DFT results

Crystal & Symmetry & Method & Bulk modulus [GPa] \\
\hline
AlW2 & I4/mcm & PBEsol & 244 \\
AgPdZrMg & F-43m & PBEsol & 119 \\